* transition state for the gas-phase ligand-exchange reaction Rh(CH2CHCH2)3 + SiCl4 → Rh(CH2CHCH2)2Cl + SiCl3CH2CHCH2, on the singlet potential energy surface: ωB97X-D3(BJ) magnitude of the imaginary vibrational frequency 204 cm-1, Hirshfeld group charge Q of the atoms originating from the first reactant 0.02 e
* bixbyite-type Y2O3(111) fluorinated to 9.3 F atoms/nm², surface F atom (bonded to 4 Y; 1.6 Å below the surface's top heavy atom): r²SCAN ΔSCF on r²SCAN+rVV10 geometries (remark: its lab check passed, but had no case like this; one of several forms of this termination) F 1s core-electron binding energy (CEBE) relative to vacuum after calibration to a single measured line 690.15 eV
* the gas-phase dissociative ionization e⁻ + MoF6 → MoF5⁺ + F + 2 e⁻: r²SCAN-D4//ωB97X-D3(BJ) (remark: not checked against measurements) thermodynamic threshold energy at 0 K 13.84 eV
* AlAs (F-43m), Si on As's site at the intrinsic stacking fault on (111), charge -1: r2SCAN (remark: not checked against measurements) dopant segregation energy at the site closest to the fault plane, taken from the side of the polar fault with the lower dopant energy, negative values meaning segregation is favored 0.024 eV, minimum segregation energy over sites near the planar fault, for the side of the polar fault on which the defect has the lower energy, negative if bound to the fault -0.002 eV
* amorphous InZnO_x (In/Zn = 1/1), O atom (bonded to 3 In and 1 Zn; 3.05 Å from the defect) at interstitial H (charge +1; as a hydroxyl; nearest metals Zn at 2.2 Å, Zn at 2.3 Å, In at 2.4 Å, Zn at 2.8 Å and In at 2.9 Å): r2SCAN (remark: such values missed their lab check; a learned potential made the glass; the sign means little, as η is near 1) C_Q (e²qQ/h) of ¹⁷O -1.90 MHz, electric-field-gradient (EFG) asymmetry η 0.93
* SiH2(NHtBu)2 adsorbed on hydroxylated monoclinic HfO2(-111), with 2.3 terminal OH, 2.3 bridging OH and 2.3 H2O per nm², coverage 0.76 per nm², intact: r²SCAN+rVV10 closest bonding distance of adsorbate H to surface Hf 2.37 Å, d_min(H···O) for N-H···O hydrogen bonds donated by the adsorbate 1.78 Å, largest Δd(Si-H) on adsorption 0.021 Å, largest Δd(C-N) on adsorption 0.020 Å, largest Δd(N-H) on adsorption 0.018 Å
* wurtzite AlN with 16.7% Mg and 16.7% Si on the cation sublattice, (0001) growth plane, +1% biaxial strain, one quasi-random Al32Mg8Si8N48 simulation cell, free of domain walls: LDA (remark: the same calculation in r2SCAN+rVV10 missed its lab check) piezoelectric strain coefficient d33,f of a clamped thin film, normal to the film plane 5.83 pm/V
* wurtzite-type GaN with yttrium substituted on 16.7% of the cation sites, (0001) growth plane, -1% biaxial strain, one quasi-random Ga40Y8N48 simulation cell, free of domain walls: LDA (remark: the same calculation in r2SCAN+rVV10 missed its lab check) piezoelectric strain coefficient d33,f of a clamped thin film, normal to the film plane 3.91 pm/V
* bare (100) face of Si with tilted dimers in p(2×2) periodicity, one impact of a neutral 50 eV Ar atom, incident at 75° from the normal, on a line that passes 0.90 Å from Si at the top and 1.96 Å from Si 0.7 Å below the top, slab at 0 K, depths below the host's highest atom, negative above it: r²SCAN molecular dynamics (remark: one trajectory, not a mean) nearest-neighbor distance d_NN of the projectile at 0.8 fs 3.81 Å, nearest-neighbor distance d_NN of the projectile at 5 fs 3.38 Å, nearest-neighbor distance d_NN of the projectile at 9.2 fs 3.02 Å, nearest-neighbor distance d_NN of the projectile at 13.4 fs 2.78 Å, nearest-neighbor distance d_NN of the projectile at 17.6 fs 2.70 Å, nearest-neighbor distance d_NN of the projectile at 21.8 fs 2.78 Å
* glassy HfSiO4, one He atom, at one supercell's bottleneck, ringed by 4 Hf, 2 Si and 6 O atoms and centred 2 Å from the nearest atom of the empty host, with a closest He–O contact of 2.29 Å: PBE0-D3(BJ) on r²SCAN+rVV10 geometries (remark: not checked against measurements; a learned potential made the glass) E_TS − E_gas for permeation (TS: highest point of the easiest path through the glass, gas: free-gas reference state) 0.30 eV, diffusion activation energy E_D (maximum along the most favourable pathway through the glass, measured from the most stable site) 0.36 eV
* defect complex of an oxygen vacancy and an added hydrogen atom near the a-Al2O3/a-In3GaZn2O8 heterointerface, a-In3GaZn2O8 side of interface 1, d = 1.3 Å: r2SCAN (remark: one site in one model; a nearby site is lower; a lower state of another sort isn't counted; a lower structure may be missing; the passivant doesn't stay bonded at the defect; includes a wider rearrangement of the stack; not checked against measurements) DFT reaction energy of passivation against H2 molecules, E_F at mid-gap in amorphous In3GaZn2O8 (negative values exothermic) -1.97 eV
* Cl on N's site in free-standing monolayer h-BN: r²SCAN+rVV10 (remark: such values missed their lab check) trap level E_t − E_v (2+/1+) -0.76 eV, ε(+2/+1) vs. vacuum -6.80 eV, trap level E_t − E_v (1+/0) -0.26 eV, ε(+1/0) vs. vacuum -6.30 eV, trap level E_t − E_v (0/1−) 4.78 eV, ε(0/-1) vs. vacuum -1.26 eV
* one platinum atom on an unsupported, defect-free monolayer of 1H-WSe2: rev-vdW-DF2 on r²SCAN+rVV10 geometries (remark: not checked against measurements) through-plane migration barrier across the sheet from the landing site 2.58 eV
* (110)-oriented germanium in which every top surface atom carries one H atom, etch step (*Ge)(*GeH)2GeH + HBr(g) → (*Ge)(*GeH)2GeBr + H2(g) (HBr replacing H), 1.36 nm² surface cell: transition-state theory on HSE06-D3(BJ)//r²SCAN+rVV10 with a ωB97M-V cluster correction (remark: r2SCAN+rVV10 missed its lab check on barriers) log10 reaction rate (s⁻¹ per free site, from gas, 1 Torr, 25 °C) -16.7, log10 reaction rate (s⁻¹ per free site, from gas, 1 Torr, 250 °C) -8.1, log10 reaction rate (s⁻¹ per free site, from gas, 1 Torr, 600 °C) -3.3, base-10 logarithm of the first-order rate constant in s⁻¹ for reaction of the adsorbed reactant at 25 °C -9.5
* (0001)-oriented β-Si3N4 with 6.0 NH2 and 6.0 NH surface species per nm², band of the scissor of NH2 bonded to Si (4 modes per cell) at the reacting site before the step N-H* + SiMe3(NMe2) → N-SiMe2(NMe2)* + CH4, cell area 1.5 nm²: rev-vdW-DF2 (remark: such values missed their lab check in r2SCAN+rVV10) intensity-weighted mean harmonic frequency 1480 cm-1
* surface step CHCHCHC* ⟶ CHCHCH* + C* on the silicon-terminated (112) facet of tetragonal WSi2: rev-vdW-DF2 (remark: this method missed its lab check; the surface itself rearranges; the barrier may be too low, as DFT didn't follow the whole path; a much lower path may exist) activation energy from the adsorbed reactant 1.69 eV
* bixbyite In2O3 (Ia-3), interstitial O, charge +1, spin 1/2, about C1 symmetry, nucleus: In with 5 O at 2.07 to 2.20 Å, 2.92 Å from the atom with the most spin: HSE06 e²Qq/h of ¹¹⁵In -136 MHz, EFG asymmetry (V_xx − V_yy)/V_zz 0.83, spin-up minus spin-down electron count in the atom's Voronoi cell 0.001 electrons, p-projected spin magnetization within the atom's PAW sphere -0.001 electrons, integrated d spin density inside the atomic PAW sphere 0.002 electrons
* aqueous species CoCl4²⁻, tetrahedral, quartet: B3LYP-D4/C-PCM with no outer waters highest normal-mode frequency (harmonic) 276 cm-1
* reaction Al(CH3CH(CH2)CH3)2(EtCp)* → Al(CH3CH(CH2)CH3)(EtCp)* + CH3CH(CH2)CH3* on Al/Ni-terminated NiAl(110): harmonic transition-state theory on rev-vdW-DF2 (remark: this method missed its lab check on barriers) log10(k_f/s⁻¹) at 200 °C 10.7, log10(k_f/s⁻¹) at 300 °C 11.1, log10(k_f/s⁻¹) at 400 °C 11.3, log₁₀(k_−1/s⁻¹), reverse step, per site with θ = 1 for each reacting adsorbate, T = 300 °C 7.7, log10 of the reactive sticking probability at 300 °C 0.0
* CsK2 (P63/mmc, No. 194), DFT-r2SCAN optimised crystal structure: PBEsol specific Sharvin conductance, (0001) plane 0.204 ×10¹⁵ S/m², specific Sharvin conductance, (10-10) plane 0.189 ×10¹⁵ S/m², specific Sharvin conductance, (11-20) plane 0.189 ×10¹⁵ S/m², specific Sharvin conductance, (10-11) plane 0.201 ×10¹⁵ S/m²
* P42/nmc-phase Hf0.5Zr0.5O2 whose cation sites are 3.12% Ba and whose O sites are 1.56% vacant, the vacancies compensating the dopant, in-plane cell vectors of the polar phase's (111) plane scaled by +3% biaxial strain, own orientation of lowest energy, one special quasi-random Zr16Hf15BaO63 cell: r2SCAN (remark: not checked against measurements; the tetragonal cell is distorted, and is tetragonal only on average) short lattice constant of the pseudocubic cell 5.167 Å, intermediate axis length of the pseudocubic unit cell 5.193 Å, largest pseudocubic lattice parameter 5.234 Å
* *CH3CH2CH2 → *CH3CHCH2 + *H on the Al/Sc-terminated Al3Sc(111) facet: rev-vdW-DF2 (remark: not checked against measurements) reaction energy for separately adsorbed reactants and products 0.06 eV
* gas-phase dissociative electron attachment e⁻ + TiCl2(NMe2)2 → TiCl(NMe2)2 + Cl⁻: B2GP-PLYP-D3(BJ)//ωB97X-D3(BJ) (remark: not checked against measurements) thermodynamic threshold energy at 0 K 1.25 eV
* amorphous SiO2 with 4.1 OH groups/nm², C atom (in C4H10Al; bonded to 3 H and C; one of 2 alike) of reacted AlEt3 (split into C4H10Al (on O) and C2H5 (on Si)), at a coverage of 0.69/nm²: PBEsol ΔSCF on r²SCAN+rVV10 geometries (remark: its lab check passed, but had no case like this; one small patch, and a learned potential made the glass; the surface is metastable, as it has a lower form; other products may be lower) C 1s core ionization energy (relative to the vacuum level of the surface with no adsorbate, calibrated using one experimental peak) 289.89 eV
* non-crystalline InGaZnO4, O atom (bonded to 1 Ga and 3 Zn; to 1 Ga and 2 Zn without the defect; 2.20 Å from the defect) at an O vacancy (charge +2; the missing O was bonded to 2 In and 2 Zn; nearest metals Zn at 2.0 Å, In at 2.2 Å, In at 2.5 Å, Zn at 2.6 Å and Ga at 3.1 Å): HSE06 on r²SCAN geometries (remark: such values missed their lab check; a learned potential made the glass; includes a lasting rearrangement of the glass) C_Q (e²qQ/h) of ¹⁷O 1.88 MHz
* gas-phase dissociative electron attachment e⁻ + Rh(OMe) → Rh⁻ + OCH3: ωB97M-V//ωB97X-D3(BJ) (remark: not checked against measurements; an atom's spin-orbit lowering may be too small) thermodynamic threshold energy at 0 K 1.67 eV
* AlN(0001) with θ(NH2) = 0.75 and θ(NH3) = 0.25 on top-layer Al, holding the chemisorbed fragment from N-H* + MoCl5 → N-MoCl4* + HCl, H2 adsorbed, 1.00 nm² slab cell, gas phase at 10 Pa: transition-state theory on HSE06-D3(BJ)//r²SCAN+rVV10 (remark: not checked against measurements; the polar slab has an unscreened field; the precursor's own reaction is doubtful) log10 of the equilibrium fractional coverage by the intact molecule at 250 °C, ignoring reactions -7.6
* the reaction Ir(acac)2* → Ir(CH3C(O)CC(CH3)O)(acac)* + H* on Ir(211), acac: acetylacetonate: harmonic transition-state theory on RPBE//rev-vdW-DF2 log10(k_f/s⁻¹) at 200 °C 4.2, log10(k_f/s⁻¹) at 300 °C 5.9, log10(k_f/s⁻¹) at 400 °C 7.0, log₁₀(k_−1/s⁻¹), reverse step, per site with θ = 1 for each reacting adsorbate, T = 300 °C -2.2
* aqueous cleavage of the B-O bond of B(OH)2-OPO(OH)2 (a cluster model of borophosphosilicate glass) by acid hydrolysis with H3O⁺, 3 additional explicit water molecules, 1 M etchant, associative mechanism: r²SCAN-D4/SMD//B3LYP-D4 (remark: this method missed its lab check; probably too high, as the hydronium must stay beside the bond) Gibbs energy change ΔG for forming the prereaction complex from the separated reactants at 25 °C 2.7 kJ/mol, Gibbs energy of activation Δ‡G for TS1 measured from the isolated reactants (formation of the B-O bond, 25 °C) 35.6 kJ/mol, ΔG of the first intermediate (adduct) vs. separated reactants at 25 °C 24.6 kJ/mol, ΔG of the second intermediate vs. separated reactants (adduct, 25 °C) 28.0 kJ/mol, free energy of the third transition state (B-O bond breaking) with respect to the isolated reactants at 25 °C 37.2 kJ/mol, relative free energy of the product complex (PC) at 25 °C, with the sum of the isolated reactants set to zero -4.5 kJ/mol
* transition state for the gas-phase ligand-exchange reaction TiI4 + Al(C2H5)3 → Ti(C2H5)I3 + Al(C2H5)2I, step 1 of 2 on the singlet surface: ωB97X-D3(BJ) Ti-I internuclear distance for the bond broken in going from reactants to products 2.57 Å, Mayer bond index of the Ti-I bond that the reaction cleaves 1.08, Al-C internuclear distance for the bond broken in going from reactants to products 1.99 Å, Mayer bond index of the Al-C bond that the reaction cleaves 0.94, Ti–C distance (bond formed in the reaction) 3.12 Å, bond order (Mayer) of the Ti–C bond formed on going from reactants to products 0.11
* gas-phase dissociative ionization e⁻ + AlCpCl2 → AlCpCl⁺ + Cl + 2 e⁻: CCSD(T)//ωB97X-D3(BJ) (remark: not checked against measurements) thermodynamic threshold energy at 0 K 10.72 eV
* 4H-SiC(000-1) (rest of the surface covered with H), reaction H(g) + SiH2Cl* → SiH2* + HCl(g) (abstraction by a radical) at a surface C atom, a neighbouring C is H-terminated, 0.98 nm² supercell: r²SCAN+rVV10 (remark: its k-points omit Γ, so the gap may be too wide) slab HOMO energy vs. vacuum before reaction -4.84 eV, lowest unoccupied orbital energy of the unreacted slab on the vacuum scale -1.60 eV, vacuum-referenced highest occupied level of the reacted slab once any volatile product has desorbed -4.59 eV